DFT results

When a substitutional Co impurity at the Au site (CoAu) (site 2 of 2) in AuScO<sub>3</sub> in Cmmm (1 out of 6) is calculated with r2SCAN, the lattice constant a is 8.017 Å, the b-axis lattice constant is 9.941 Å, the c-axis lattice parameter is 3.151 Å, the avg. dopant–NN distance (4 neighbors) is 1.832 Å and the lattice volume change on a per-atom basis is -2.325 %.